When a Zn atom (bonded to 4 O; to 5 O without the defect; 2.31 Å from the defect) at an O vacancy (charge +2; the missing O was bonded to 2 In, 1 Ga and 1 Zn; nearest metals In at 2.1 Å, Zn at 2.3 Å, Ga at 2.5 Å, In at 2.7 Å and In at 3.4 Å) in amorphous indium gallium zinc oxide with an atomic ratio of In:Ga:Zn = 4:2:3 is calculated with LAK on r2SCAN geometries (remark: such values missed their lab check; a learned potential made the glass), the quadrupole coupling C_Q of ⁶⁷Zn is 31.5 MHz.